Calculated properties

bare GaP(110) surface, reaction Zn (adatom) + Ga (top layer) → Zn (top layer) + Ga (adatom) (an adatom's exchange into the top layer), 1.25 nm² simulation cell
functional: r2SCAN+rVV10
remark: not checked against measurements
reaction energy: -0.08 eV

one Ca atom inserted into a silicon-rich a-SiN:H network containing 13% hydrogen, defect charge +2, EF at mid-gap, mean over cells (lowest-energy site in each)
functional: DD-PBE0 on r2SCAN geometries
remark: not checked against measurements; the glass is a bond-switching model
solution energy (against a free Ca atom): -2.52 eV

β-Ga2O3 (C2/m), Al on Ga's site next to Li on Ga's site, charge +1, spin 3/2, on the Ga site with 4 O at a mean 1.84 Å and the Ga site with 6 O at a mean 2.00 Å, about C1 symmetry, nucleus: Al with 6 O at 1.87 to 2.02 Å, part of the defect, 1.94 Å from the atom with the most spin
functional: HSE06 hybrid DFT
remark: the ground state is unsure; the isotropic part lacks core polarization
isotropic ²⁷Al hyperfine coupling a: -7.25 MHz
axial ²⁷Al hyperfine coupling b (A∥ = a + 2b): 0.42 MHz

a free-standing (101) film of 8 cation layers cut from polar orthorhombic (Pca21) Hf0.5Zr0.5O2, polar axis c, Hf and Zr in alternate planes, with 2 H2O taken up on each face per 37 Å² cell
functional: r2SCAN on r2SCAN+rVV10 geometries
remark: not checked against measurements; it may have no barrier to the lower form; sensitive to the arrangement of H; only metastable
vacuum level at the polarization's positive face minus that at its negative face: -2.01 eV

α-quartz silicon dioxide, defect pair of a Mg-on-Si substitution and a Li interstitial defect, net spin moment: 2 μB for charge +1, 1 μB for charge 0
functional: DD-r2SCAN + one-dimensional multiphonon theory with HSE06 coupling
remark: the spin is unsure; from an extrapolated curve; such values missed their lab check badly, and real capture can be far faster
direct multiphonon capture cross-section at 300 K (hole capture at charge 0): 7e-18 cm²

the aqueous cleavage of the Si-Si bond of SiHF-Si on an edge of a ten-atom cage cut from silicon and capped with H, as on a (100) face (a cluster model of silicon) by water (helped by NH3), 3 further explicit waters, etchant at 1 mol/L, associative path
functional: ωB97M-V/SMD//B3LYP-D4
remark: this method missed its lab check; the change with temperature is unreliable
Gibbs energy barrier at 80 °C (largest rise from the reactants or any minimum reached first): 37.7 kJ/mol
log10 of the Eyring rate per bond in s⁻¹ (80 °C, 1 mol/L of etchant): 7.3

gaseous NCO, name: the neutral radical of the isocyanato ligand
functional: binary-encounter-Bethe (BEB) theory on G0W0 levels//ωB97X-D3(BJ)
remark: not checked against measurements
total electron-impact ionization cross section at 200 eV: 3.80 Å²
total electron-impact ionization cross section at 500 eV: 2.38 Å²
total electron-impact ionization cross section at 1000 eV: 1.48 Å²

Si (Fd-3m), interstitial Zr at the 30° Shockley partial, Burgers vector 1/6⟨112⟩, line along ⟨110⟩, glide plane (111), core structure: glide set, with its core atoms paired along the line, one defect per 15.4 Å of line
functional: HSE06 on r2SCAN geometries
remark: the same calculation in r2SCAN missed its lab check
binding energy to the dislocation (positive if they attract, charge +1): 0.71 eV
binding energy to the dislocation (positive if they attract, charge 0): 0.95 eV

clean (001)-oriented monoclinic HfO2 surface, surface Hf atom (bonded to 5 O, and to 2 Cl of the adsorbate; 0.8 Å below the adsorbate-free surface's top heavy atom) beside intact adsorbed TaCl5, 0.95 nm⁻² coverage
functional: HSE06 ΔSCF on r2SCAN+rVV10 geometries
remark: its lab check passed, but had no case like this; the surface is metastable, as it has a lower form; at best metastable, as a reacted form is lower; less sure for a transition metal in a compound
core-level Hf 4f7/2 binding-energy shift (relative to the substrate's own line): 0.22 eV

reaction Pt(CH2CHCH2)2* + H* → Pt(CH2CHCH2)* + CH3CHCH2* on the Pt(111) surface
functional: rev-vdW-DF2
remark: this method puts whole depositions too far uphill
reaction energy (each species adsorbed separately): -0.08 eV

diffusion of the pair of substitutional P and a vacancy on Ni sites along the (011) twin boundary in MnP-type NiSi
functional: GGA-PBEsol
remark: not checked against measurements; the defect's lowest form includes an antisite, and might come apart
segregation energy from the same defect in bulk NiSi (negative if bound): -0.51 eV

hydroxylated (0001) surface of α-Al2O3 at a bridging OH coverage of 15.3 nm⁻², band of the O-H stretch of weakly hydrogen-bonded OH bonded to two Al (the 2nd highest in wavenumber of 3 such; 2 modes per cell) at the reacting site after the step Ru(dmbd)(CO)3 → Ru(dmbd)(CO)2* + CO (dmbd = 2,3-dimethylbutadiene), slab model with a cell area of 1.4 nm²
functional: rev-vdW-DF2
remark: such values missed their lab check in r2SCAN+rVV10; the product may have lower forms
harmonic wavenumber (intensity-weighted mean): 3665 cm-1

amorphous tin zinc oxide (Sn:Zn = 1:1 in atomic ratio) with interstitial hydrogen, S3 (155-atom structural model)
functional: r2SCAN meta-GGA
remark: a learned potential made the glass; the activation energy is too high, to judge by measurements on In-Ga-Zn oxides
long-range migration barrier from the deepest site (charge +1): 1.06 eV

4H-silicon carbide (#186), defect pair of a Mg-on-Si substitution and a Si-on-C antisite defect, at the hexagonal Si site and the quasi-cubic C site, total magnetic moment 2 μB (charge +2) and 1 μB (charge +1), metastable state of charge +2
functional: r2SCAN meta-GGA
remark: it has rearranged away from the named sites; one charge is never the lowest (negative U); this method missed its lab check
transition level above valence band (+2/+1): 0.38 eV
transition level below conduction band (+2/+1): 2.22 eV

a single Os adatom on bare InAs(110)
functional: HSE06+D3(BJ)//r2SCAN+rVV10
remark: the same calculation in r2SCAN+rVV10 missed its lab check on metal adatoms; the adatom is metastable, as it's lower once it enters or rearranges the surface
adsorption energy from the free atom (negative if bound): -3.014 eV

NiCl2(10-14) with one added NiCl2 unit, reaction Ni* + Cl* + HI(g) → NiI* + HCl(g) at the added Ni atom (originally bonded to 4 Cl), 1.44 nm² cell
functional: ωB97M-V//r2SCAN+rVV10
remark: not checked against measurements
reaction energy of the ligand's uptake: -0.26 eV

unbroken Si-N bond near the Si3N4-on-Si(001) interface, 1.8 Å into the amorphous Si3N4 from interface 1, total charge 0, reaction: among the atoms of Si-N + H2, a step that breaks H-H and forms Si-H, Si-H and N-H
functional: r2SCAN meta-GGA
remark: one path at one site in one model; a more direct path may be much lower; not checked against measurements
forward barrier: 1.66 eV
reverse barrier: 0.57 eV

Hf-substituted α-Ga2O3 (R-3c) ([Hf] = 2.6×10²¹ cm⁻³, 6.25% of Ga sites), periodic neutral impurities, r2SCAN lattice of the undoped host, spin-orbit coupling neglected
functional: TASK on r2SCAN geometries
remark: not checked against measurements
Fermi level above the conduction band edge (undoped host with as many electrons in rigid bands): 1.726 eV
density of states at the Fermi level (undoped host with as many electrons in rigid bands): 3.1e+21 per eV per cm³

Au (gold) (#225), interstitial hydrogen atom at the 1/2⟨110⟩ edge dislocation, b = 1/2⟨110⟩, line direction ⟨112⟩, slip plane (111), defect spacing of 10.0 Å along the line
functional: r2SCAN on PBEsol geometries
remark: this method missed its lab check in other metals
binding energy to the dislocation (positive if they attract): 0.16 eV

SiH2I2 on unpassivated GaN(10-10), coverage 1.01 per nm², reacted: split into SiH2I (on Ga and N) and I (on Ga), 1 I-Si bond opened
functional: rev-vdW-DF2//r2SCAN+rVV10
remark: not checked against measurements; other products may be lower
reactive adsorption energy from the gas (negative if exothermic): -3.24 eV

an O vacancy near the interface of Al2O3 on In-terminated InP(001), 5.8 Å into the amorphous Al2O3 from interface 2, the lower cation-terminated (001) face of InP against Al2O3, at a site bonded to 3 Al
functional: HSE06 hybrid DFT
remark: one site in one model
net spin moment (charge state +2): 0.00 μB
shortest distance across the vacancy, Al-Al (charge state +2): 4.00 Å

N5 Ta4 (#87), interstitial W diffusion
functional: RPBE on r2SCAN geometries
remark: not checked against measurements
migration barrier (along [001]): 4.60 eV
upper bound on the migration barrier (in all three dimensions): 4.63 eV
solution energy at the highest saddle (against bulk W): 7.59 eV

baddeleyite (zirconium dioxide), defect pair of a Ge-on-Zr substitution and a Si-on-Zr substitution, charge -1, spin 1/2, about C1 symmetry, nucleus: Zr with 7 O at 2.05 to 2.27 Å, 3.64 Å from the atom with the most spin
functional: DD-PBE0 on HSE06 geometries
remark: this charge is never the stable one
quadrupole coupling eQVzz/h of ⁹¹Zr: -20.2 MHz
net spin on the atom (in its Voronoi cell): 0.009 electrons

Si2N2O (Cmc21), Co on Si's site, charge -2, spin 3/2, about C1 symmetry, nucleus: N with 2 Si at 1.65 Å and 1 Co at 1.96 Å, 1.96 Å from the atom with the most spin, the lower in isotropic coupling's size of 2 such
functional: DD-PBE0 on HSE06 geometries
remark: the sign means little, as η is near 1
quadrupole coupling eQVzz/h of ¹⁴N: -1.22 MHz